DFT results

Q: What does rev-vdW-DF2 give for EtCpH adsorbed on Rh(100) (EtCpH: 1-ethylcyclopentadiene)?
A: The d_min(C–Rh), adsorbate C to surface Rh is 2.12 angstrom and the longest C–C bond in the adsorbed species is 1.53 angstrom.

Task: estimate the DFT-HSE06 result for vanadium on the gallium site in Ga3AlP4 (gallium aluminum phosphide) (P-43m, cubic) (ordered alloy, elemental reference states for all atomic chemical potentials) (remark: a hybrid suits this metal reservoir poorly; not checked against measurements).
Answer: formation energy with the Fermi level at midgap 0.20 eV, preferred defect charge q with the electron chemical potential at mid-gap 0.00 e, defect formation energy ΔH_D,q (q = 0, E_F = E_V) 0.20 eV and defect formation energy ΔH_D,q (q = -1, E_F = E_V) 1.89 eV

Q: What does r²SCAN+rVV10 give for a C atom (bonded to H, C and 2 Co) of intact adsorbed dicobalt hexacarbonyl tert-butylacetylene on hydroxylated monoclinic HfO2(-111), with 2.3 terminal OH and 2.3 bridging OH per nm² (coverage 0.76 per nm²)?
A: The d_C-H is 1.08 angstrom, the C–C bond length is 1.34 angstrom, the shortest C-Co bond distance is 1.94 angstrom, the longest C–Co bond length is 1.95 angstrom and the z coordinate relative to the highest non-hydrogen atom of the slab without adsorbate is 2.2 angstrom.

Q: What does harmonic transition-state theory on r²SCAN+rVV10//rev-vdW-DF2 give for the reaction Ir(MeCp)(chd)* + O* → Ir(MeCp)* + cyclo[CH(O)CHCH2CH2CHCH]* on Ir(100) (chd: 1,3-cyclohexadiene) (remark: the same calculation in rev-vdW-DF2 missed its lab check on barriers; the path may rise further; the barrier may be far too high, as the path may not begin at the reactant's lowest pose; only an estimate, as no saddle converged)?
A: The log10 of the site-normalized backward rate constant in s⁻¹ at unit coverages, 300 °C is -7.6.